Task: estimate the GGA-PBEsol result for Sc6Zn5Sn [Cmmm].
Answer: electronic DOS in a window of about ±0.4 eV centered on the Fermi energy 0.745 states/eV per atom, G_VRH 41.44 GPa, E_VRH 106.5 GPa, ν_VRH 0.285, aggregate compressional wave velocity VP 5.088 km s⁻¹ and isotropic aggregate VS 2.791 km s⁻¹

Q: What does GGA-PBEsol give for Ir2FeInO7 [Imma] (remark: not the ground state)?
A: The electronic DOS in a window of about ±0.4 eV centered on the Fermi energy is 0.661 states/eV per atom, the spin polarization near EF is -6.77 %, the maximum zone-centre phonon frequency ω_max of the modelled cell is 786.8 cm-1, the largest on-site spin moment is 3.529 μ_B and the excess enthalpy over a mechanical mixture of Fd-3m In2Ir2O7 and Fd-3m Fe2Ir2O7 is -9.584 meV per atom.

Task: estimate the GGA-PBEsol result for platinum replacing iridium in IrRu [I4_1/amd] (sublattice concentration 1/16).
Answer: electronic DOS in a window of about ±0.4 eV centered on the Fermi energy 0.944 states/eV per atom

Task: estimate the GGA-PBEsol result for neutral molybdenum on the niobium site (site 2 of 2) in MoNb3N4 [P-6m2] (cell size N_atoms = 32).
Answer: electronic DOS in a window of about ±0.4 eV centered on the Fermi energy 0.376 states/eV per atom

Task: estimate the GGA-PBEsol result for a neutral boron vacancy (site 1 of 5) in InB5N4As2 [Cm] (cell size N_atoms = 36).
Answer: electronic DOS in a window of about ±0.4 eV centered on the Fermi energy 0.077 states/eV per atom

Q: What does optB88-vdW give for TiHf2CN2 [P-3m1]?
A: The electronic DOS in a window of about ±0.4 eV centered on the Fermi energy is 0.335 states/eV per atom.

Q: What does vdW-DF2 give for AlIr4Ta3 [P4/mmm]?
A: The electronic DOS in a window of about ±0.4 eV centered on the Fermi energy is 0.627 states/eV per atom.

Task: estimate the AM05 result for ZnPtSrBa [R3m].
Answer: electronic DOS in a window of about ±0.4 eV centered on the Fermi energy 0.592 states/eV per atom